First-principles data

[r2SCAN] Sc4PdTe (Pnma, orthorhombic): volume = 21.9 Å³ per atom
[r2SCAN+rVV10] Ba5OS4 (I4, tetragonal): energy above hull = 62 meV/atom, cohesive energy = 5.09 eV/atom, density = 4.53 g/cm³
[r2SCAN] YHf2Zn6 (P6/mmm, hexagonal): unscreened plasma energy of free electrons = 4.34 eV, least unscreened plasma energy over polarisations = 3.83 eV, lowest plasmon = 14.54 eV, plasmonic quality −ε1/ε2 at 633 nm = 0.31, sunlight absorbed by an opaque piece = 44 %, daylight through a 10 nm film = 36 %
[r2SCAN] La8Cu2In (C2/m): reflectance (450 nm) = 62 %, reflectance (550 nm) = 67 %, reflectance (633 nm) = 66 %, reflectance (650 nm) = 66 %